compound, functional, remark, separation work [J m⁻²]
"Ag(100)/Cs2ZrCl6(100) interface, lattice match 4", r2SCAN+rVV10, this method failed a lab check: work of separation, 0.217
P-3m1 PtTe2(0001) on Pnnm Bi2O2S(021), r2SCAN+rVV10, this method failed a lab check: work of separation, 0.318